DFT results

Compound & System & Method & Remark & Shortest Co-Co bond distance [Å] & Longest Co–Co bond [Å] & d_min(Co_surf–C_ads) [Å] & Maximum bond length r_max(Co–C_ads) [Å] \\
\hline
uncovered (0001) face of cobalt & surface Co atom (bonded to 9 Co, and to 3 C of the adsorbate; level with the adsorbate-free surface's top heavy atom) beside intact adsorbed Mo(C6H6)2, surface concentration Γ = 1.19 nm⁻² & r2SCAN+rVV10 & partly dissociated, with a bond stretched by over 18% & 2.40 & 2.58 & 1.94 & 2.28 \\